With DFT-r2SCAN, we obtain for In₄S₃ [Pnnm, No. 58] (temperature: 300) a mean lattice thermal conductivity with one isotope of each element at 300 K by the Boltzmann equation in r2SCAN of 0.71 W/(m K), a share of the heat-carrying phonons' scattering that is by four-phonon collisions at 300 K by the Boltzmann equation in r2SCAN of 19.4 % and a free path beyond which half of the heat is carried at 300 K by the Boltzmann equation in r2SCAN of 9.1 nm.